Q: What does r²SCAN + Landauer transport give for the asymmetric 46.8° grain boundary (1 -12 8)/(14 -3 2) (Σ19) in fluorite CoSi2 (remark: this method missed its lab check on pure metals' clean boundaries; a lower structure may exist; may depend on the cell's size; may not be converged)?
A: The resistance–area product (RA) is 1.91 fΩ m², the 1 − T̄ for electrons incident from the (1 -12 8) grain (T̄ = mean transmission probability) is 60.4 %, the 1 − T̄ for electrons incident from the (14 -3 2) grain (T̄ = mean transmission probability) is 60.2 % and the areal Landauer conductance is 0.3162 ×10¹⁵ S/m².

Task: estimate the rev-vdW-DF2 result for an ordered monolayer of the silanetriol C4H12O3Si (O-H* + R-Si(OH)3 → O-Si(OH)2R* + H2O, R = butyl) on β-Si3N4(0001) with 6.0 OH and 6.0 NH per nm² (2 molecules per nm², 1 per cell) (remark: this kind of calculation missed its lab check; such tilts were far too large; the silanes aren't cross-linked).
Answer: chain tilt with respect to the substrate normal 74 deg

Q: What does ωB97M-V//ωB97X-D3(BJ) give for gaseous SnH3(OiPr) (name: trihydrido(isopropoxo)tin)?
A: The tin 5p content of the orbital containing the added electron in the relaxed negative ion is 47 %, the tin 5s content of the orbital containing the added electron in the relaxed negative ion is 17 %, the hydrogen 1s content of the orbital containing the added electron in the relaxed negative ion is 17 %, the oxygen 2p content of the orbital containing the added electron in the relaxed negative ion is 13 %, the fraction of the relaxed anion's excess-electron orbital outside the occupied free-atom shells is 4 % and the root-mean-square radius of the excess electron's orbital at the optimized anion geometry is 2.1 angstrom.

Q: What does PBE0-D3(BJ)/SMD//B3LYP-D4 give for the reaction HF + Si(OH)2(SiH3)2 → SiF(OH)2(SiH3) + SiH4 in aqueous solution (purely implicit solvation in pure water, undissociated molecules at 1 M) (remark: checked against only a few measurements; the continuum hydrates HF too weakly)?
A: The change in Gibbs energy on reaction at 25 °C is -140.1 kJ/mol.

Q: What does ωB97X-D3(BJ) give for gaseous CoI⁻ (quartet, anion of: cobalt monoiodide) (remark: a ground state's spin is unsure)?
A: The Co-I internuclear distance is 2.568 angstrom.

Q: What does r²SCAN with HSE06 band edges give for Ru on Ta's site in B-Ta2O5 [C2/c] (in the growth that favours it most, with chemical potentials relative to the elements of -1.39 eV for Ru and -8.07 eV for Ta) (remark: not checked against measurements)?
A: The formation energy (charge -3, Fermi level at VBM) is 10.59 eV and the formation energy ΔEf with the Fermi level at the center of the bandgap is 1.07 eV.

Q: What does HSE06 hybrid DFT give for Ge on In's site next to interstitial F in bixbyite In2O3 [Ia-3] (charge +1, spin 1/2, on the In site with 6 O at a mean 2.18 Å, about C1 symmetry, nucleus: F with 2 In at 2.10 to 2.14 Å and 1 O at 2.34 Å, part of the defect, 2.34 Å from the atom with the most spin) (remark: a lower, rearranged state exists)?
A: The spin density integrated over the atom's Voronoi cell is 0.047 electrons, the s-orbital spin population in the atom's PAW sphere is 0.001 electrons and the net p-electron spin within the atom's projector augmented-wave sphere is 0.046 electrons.

Q: What does rev-vdW-DF2//r²SCAN+rVV10 give for the reaction N (adatom) + Si (top layer) → N (top layer) + Si (adatom) (incorporation of an adatom) on 2×1 reconstruction of the clean Si(001) surface (in-plane supercell area 2.36 nm²) (remark: not checked against measurements)?
A: The ΔE of incorporation (negative = energetically favorable) is -0.34 eV.

Task: estimate the HSE06-D3(BJ)//r²SCAN+rVV10 with a ωB97M-V cluster correction result for the etch step (*Si)SiCl3 + HCl(g) → *SiH + SiCl4(g) (HCl breaking the last Si-Si back bond; once the site has reacted with 2 HCl) on Cl-terminated Si0.5Ge0.5(100)-(2×1) surface with one Cl per dimer atom (1.22 nm² slab cell) (remark: r2SCAN+rVV10 missed its lab check on barriers; a higher saddle may lie on the way; a lower path may exist; includes the strain of a crowded layer; one random arrangement of the alloy).
Answer: energy barrier from the adsorbed state 2.18 eV, energy of the TS referenced to the separated reactants 2.01 eV, reverse barrier from the adsorbed products 3.95 eV and overall energy barrier, desorption included (largest energy rise from any state to any later state) 2.18 eV

Task: estimate the optB88-vdW//PBE0-D3(BJ) result for the gas-phase reaction CH3CH2OH → CH2OH + CH3 (remark: not checked against measurements).
Answer: enthalpy change for the reaction at 298 K 345.8 kJ/mol

Task: estimate the r²SCAN+rVV10 result for the band of the Hf-N stretch of N bonded to two C and Hf (mixed with the rock of CH3 bonded to N; the 2nd highest in wavenumber of 3 such; one mode per cell) at the reacting site after the step O-H* + Hf(NEtMe)4 → O-Hf(NEtMe)3* + HNEtMe on α-cristobalite SiO2(101) slab bearing 4.9 single silanols (≡Si-OH) per square nanometer of surface (1.6 nm² per periodic cell) (remark: the product may have lower forms).
Answer: ⟨d⟩ of the stretching bonds 2.038 angstrom, Cartesian spring constant between the bonded atoms along the internuclear axis 17.3 eV/Å² and contribution of the assigned motion to the band 37 %

Q: What does r2SCAN meta-GGA give for a tantalum-on-yttrium substitution in rhombohedral yttrium oxyfluoride (remark: this charge state isn't settled)?
A: The Bader charge of the Ta atom in charge state -2 is 1.41 e.

Q: What does HSE06 hybrid DFT give for an interstitial O2 molecule in amorphous In-Ga-Zn oxide (In:Ga:Zn = 1:2:1) (at a site beside a void where it rests at charge 0 as a triplet O2 molecule, with O bonded to In at 2.59 Å, and O bonded to In at 2.45 Å) (remark: a learned potential made the glass; not checked against measurements, and a related check on crystals missed; one site in one model)?
A: The (2-/0) thermodynamic transition level below the conduction band edge is 0.94 eV.

Task: estimate the RPBE//r²SCAN+rVV10 result for the reaction O-H* + O-InMe2* → (O)2InMe* + CH4 (later ligand exchange; following O-H* + InMe3 → O-InMe2* + CH4; the grafted In is bonded to one O and one OH of the surface) on hydroxylated α-Al2O3(0001) with 15.3 bridging OH/nm² (in-plane supercell area 1.37 nm²) (remark: not checked against measurements).
Answer: energy change of reaction, final state = separated products -0.69 eV, reaction energy with products still adsorbed -0.59 eV and desorption energy of the gaseous product -0.11 eV

Q: What does r2SCAN meta-GGA give for an O atom (bonded to 2 In and 1 Zn; 3.16 Å from the defect) at interstitial H (charge -1; as H on metal; nearest metals Zn at 1.7 Å, In at 1.8 Å, Ga at 3.0 Å, Zn at 3.0 Å and Ga at 3.5 Å) in a-InGaZnO4 (cooling rate 270 K/ps) (remark: not checked against measurements; a learned potential made the glass; usually not the lowest form at this charge; without the cell's charged background, about 0.2 eV higher per unit of positive charge; with the core hole its sign may differ)?
A: The initial-state ΔBE(O 1s) vs. the O mean in the defect-free film is -0.25 eV and the initial-state ΔBE(O 1s) vs. the same atom without the defect is -0.06 eV.

Task: estimate the rev-vdW-DF2//r²SCAN+rVV10 result for the reaction [C4H9O3P]H* + RuO4 → [C4H9O3P]ORuO2(OH)* at a full inhibitor layer of butylphosphonic acid (bound by BuPO3H2 → PC4H10O3* + ½ H2; 5.6 per nm²) on TiN (100), bare (in-plane cell area 1.78 nm²) (remark: not checked against measurements; its electronic state is in doubt).
Answer: reaction energy to the adsorbed products, relative to the separated reactants -1.20 eV

Q: What does HSE06-D3(BJ)//r²SCAN+rVV10 with a ωB97M-V cluster correction give for the reaction H2(g) + Cl* → H* + HCl(g) (exchange with a surface group; the two bonds swap partners) at a surface Si atom on Cl-passivated Si(111) (in-plane supercell area 1.15 nm²) (remark: not checked against measurements; a higher saddle may lie on the way)?
A: The energy barrier measured from the adsorbed state is 2.48 eV, the apparent barrier referenced to separated reactants is 2.45 eV and the reverse barrier from the adsorbed products is 1.90 eV.

Q: What does RPBE//rev-vdW-DF2 give for HCO* -> CO* + H* on γ-TiAl(110) with Al termination?
A: The barrier height from the adsorbed reactant to the transition state is 0.39 eV.

Q: What does HSE06 hybrid DFT give for iron at an interstitial site in monoclinic hafnium oxide (charge +1, spin 3/2, about Ci symmetry, nucleus: Hf with 7 O at 2.08 to 2.26 Å and 1 Fe at 2.48 Å, 2.48 Å from the atom with the most spin, mean of 2 alike) (remark: hardly checked against measurements for such a metal; the isotropic part lacks core polarization)?
A: The ¹⁷⁷Hf Fermi contact hyperfine interaction is -6.12 MHz and the b(¹⁷⁷Hf) in A∥ = a + 2b is -0.53 MHz.

Q: What does B2GP-PLYP-D3(BJ)//ωB97X-D3(BJ) give for the gas-phase dissociation HfCl3(OMe) → HfCl2(OMe) + Cl (remark: not checked against measurements)?
A: The bond strength (BDE, 0 K) is 5.32 eV.

Q: What does DFT (PBEsol) give for MgO:Be (rock salt, 2 Be_Mg in 16 f.u.) (lowest arrangement found, stress-free, space group Cc, pseudocubic axes a ≤ b ≤ c, single domain at 0 K and fixed strain) (remark: not checked against measurements; r2SCAN+rVV10 misses the rise in permittivity seen in real (Be,Mg)O films)?
A: The large-signal permittivity along b over ±1 MV/cm is 10.4, the induced polarization ΔP along b at E = 1 MV/cm is 0.83 μC/cm2 and the energy-storage density W at E = 1 MV/cm (E ∥ b) is 0.41 J/cm³.

Task: estimate the DFT (PBEsol) result for randomly placed Ni vacancies in NiSi [Pnma] (12.0 per 100 lattice sites, or 24% of the Ni sites) (remark: a cell changed shape, which a film might not allow).
Answer: typical nearest-neighbor distance d(Ni–Ni) 2.59 angstrom, typical distance d(Ni–Si) to the closest Si atom 2.26 angstrom and typical nearest-neighbor distance d(Si–Si) 2.56 angstrom

Task: estimate the r2SCAN meta-GGA result for zinc impurity at the CSL Σ3 (112)[1-10] symmetric tilt boundary in face-centred cubic copper (area per solute atom of 0.63 nm²) (remark: not checked against measurements).
Answer: free-surface segregation energy, ΔE_seg^FS, relative to substitutional solute in bulk Cu, for the lowest-energy site on either fracture surface (negative = segregation favored) -0.30 eV

Q: What does DFT (PBEsol) give for D0a NbPt3 (crystal structure from r2SCAN, cell edges a, c, b in order of increasing length)?
A: The ballistic-limit conductance per cross-sectional area, current crossing the (111) plane is 0.512 ×10¹⁵ S/m².

Q: What does LAK ΔSCF on r²SCAN geometries give for a Ga atom (neighbours O at 1.89, 1.91, 1.97 and 2.07 Å; H at 1.60 Å; nearest metal Ga at 2.93 Å; 1.6 Å from the defect) at an O vacancy holding two H (charge 0; as two H on metals; the missing O was bonded to 3 Ga; nearest metals Ga at 1.7 Å, Ga at 1.9 Å, Ga at 2.1 Å, Ga at 2.9 Å and Ga at 3.2 Å) in Ga2O3 in the amorphous state (remark: not checked against measurements; a learned potential made the glass)?
A: The ΔEB(Ga 2p) with respect to the pristine-film Ga average is 0.19 eV.

Task: estimate the harmonic transition-state theory on RPBE//rev-vdW-DF2 result for CH3CHCH2(a) → CH2CHCH2(a) + H(a) on CoSi(100)-Co/Si.
Answer: log10 kf(200 °C) in s⁻¹ 5.4, log10 kf(300 °C) in s⁻¹ 6.5, log10 kf(400 °C) in s⁻¹ 7.4, log10 of the site-normalized backward rate constant in s⁻¹ at unit coverages, 300 °C 8.4 and log10 of the reactive sticking coefficient at 300 °C -7.1

Task: estimate the HSE06 on r²SCAN geometries result for a Zn atom (bonded to 5 O at 1.98 to 2.43 Å) in indium zinc oxide (amorphous, 1 In per 3 Zn) (defect-free, melt-quenched sample 3) (remark: such values missed their lab check; a learned potential made the glass).
Answer: ⁶⁷Zn quadrupolar coupling constant C_Q -20.8 MHz

Task: estimate the r2SCAN meta-GGA result for Al at the Mo(110)/TiN(001) coincidence interface (one solute atom per 0.84 nm², with TiN strained -1.9% and -4.1% to fit a 12:10 surface-cell match at 26.2° rotation) (remark: this method missed its lab check; an idealized interface, with no sites tried inside the TiN; the fracture surfaces are metastable).
Answer: Rice-Wang change in work of separation per solute atom, solute on the TiN fracture surface (negative if embrittling) 1.91 eV and change in interfacial work of separation ΔW_sep per area, solute on the TiN side after fracture 0.36 J/m^2

Q: What does optB88-vdW//rev-vdW-DF2 give for an adlayer of atomic I on Si-terminated hexagonal MoSi2(10-11) (1.07 nm² cell) (remark: not checked against measurements; the surface itself rearranges)?
A: The average formation energy per adsorbate at a coverage of 7.5 nm⁻², relative to gas-phase I2 is -1.13 eV and the average formation energy per adsorbate at a coverage of 8.4 nm⁻², relative to gas-phase I2 is -1.03 eV.

Q: What does r²SCAN on HSE06 geometries give for nitrogen at an interstitial site next to the carbon self-interstitial in 4H-silicon carbide (4H polytype, charge 0, spin 1/2, about C1 symmetry, nucleus: Si with 4 C at 1.85 to 1.91 Å, 2.44 Å from the atom with the most spin, mean of 2 alike) (remark: this charge is never the stable one; the isotropic part lacks core polarization)?
A: The ²⁹Si isotropic hyperfine coupling constant is -47.3 MHz and the anisotropic part b of the silicon-29 hyperfine interaction (where A∥ = a + 2b) is -3.83 MHz.

Task: estimate the RPBE//r²SCAN+rVV10 result for the reaction H(g) → H(surface) on initially bare NiAl(110), after adsorbing 26.0 H per nm² (0.92 nm² cell) (remark: r2SCAN+rVV10 missed its lab check; a rebuilt layer, which a real surface needn't reach).
Answer: mean ΔE_rxn from zero up to this coverage -2.12 eV

Task: estimate the RPBE on rescaled PBEsol geometries result for the (01-16) surface of Ti [P63/mmc] (unreconstructed, vicinal to (0001)) (remark: not checked against measurements).
Answer: WF 3.71 eV
Measurements on Ti (hcp, P63/mmc) find a work function of 4.33 eV.